formula & space group & theory & result \\
\hline
CaPt2Au4 & I4/mmm & the Boltzmann equation for a metal (on r2SCAN's electron-phonon coupling, with PBEsol's spin-orbit correction) & r2SCAN electron mean free path at 300 K, including any spin-orbit correction 8.8 nm; ρ$_{ph}$(300 K) from r2SCAN with any SOC correction 23.38 μΩ·cm; ρ(300 K) for 8 nm × 8 nm wire (r2SCAN, SOC-corrected where applicable) 42.6 μΩ·cm; Drude relaxation time at 300 K 13.0 fs; resistivity along the most resistive direction divided by that along the least resistive (r²SCAN, any spin-orbit correction included) 1.90; r2SCAN electron-phonon resistivity at 300 K in the lowest-resistivity direction, including any SOC correction 19.70 μΩ·cm \\
NaAuGe & Imm2 & the Boltzmann equation for a metal (on r2SCAN's electron-phonon coupling, with PBEsol's spin-orbit correction) & r2SCAN electron mean free path at 300 K, including any spin-orbit correction 10.3 nm; ρ$_{ph}$(300 K) from r2SCAN with any SOC correction 19.84 μΩ·cm; ρ(300 K) for 8 nm × 8 nm wire (r2SCAN, SOC-corrected where applicable) 26.3 μΩ·cm; Drude relaxation time at 300 K 11.6 fs; resistivity along the most resistive direction divided by that along the least resistive (r²SCAN, any spin-orbit correction included) 3.66; r2SCAN electron-phonon resistivity at 300 K in the lowest-resistivity direction, including any SOC correction 12.77 μΩ·cm \\
Ca2Ni6As5 & I4/mmm & phonons alone in r2SCAN, at 300 K & r2SCAN electron mean free path at 300 K, including any spin-orbit correction 3.5 nm; ρ$_{ph}$(300 K) from r2SCAN with any SOC correction 41.17 μΩ·cm \\
Sr$_{2}$Ni$_{5}$Zn$_{5}$ & No. 47 & phonons alone in r2SCAN, at 300 K & r2SCAN electron mean free path at 300 K, including any spin-orbit correction 8.7 nm; electron-phonon resistivity ρ$_{e}$-ph at T = 300 K 16.49 μΩ·cm \\
Sm$_{5}$Zn & No. 12 & phonons alone in r2SCAN, at 300 K & r2SCAN electron mean free path at 300 K, including any spin-orbit correction 1.6 nm; ρ$_{ph}$(300 K) from r2SCAN with any SOC correction 125.54 μΩ·cm \\
Zr2TiN & Immm & phonons alone in r2SCAN, at 300 K & r2SCAN electron mean free path at 300 K, including any spin-orbit correction 5.0 nm; ρ$_{ph}$(300 K) from r2SCAN with any SOC correction 35.18 μΩ·cm \\
Nb3Sb & Pm-3n & the Boltzmann equation for a metal (on r2SCAN's electron-phonon coupling, with PBEsol's spin-orbit correction) & r2SCAN electron mean free path at 300 K, including any spin-orbit correction 5.0 nm; ρ$_{ph}$(300 K) from r2SCAN with any SOC correction 74.01 μΩ·cm; ρ(300 K) for 8 nm × 8 nm wire (r2SCAN, SOC-corrected where applicable) 103.7 μΩ·cm; Drude momentum relaxation time of electrons at 300 K in r2SCAN, with any spin-orbit coupling correction included 12.7 fs; resistivity along the most resistive direction divided by that along the least resistive (r²SCAN, any spin-orbit correction included) 1.00; r2SCAN electron-phonon resistivity at 300 K in the lowest-resistivity direction, including any SOC correction 74.01 μΩ·cm \\
Nb4Cu3 & P6/mmm & phonons alone in r2SCAN, at 300 K & r2SCAN electron mean free path at 300 K, including any spin-orbit correction 3.0 nm; ρ$_{ph}$(300 K) from r2SCAN with any SOC correction 44.19 μΩ·cm \\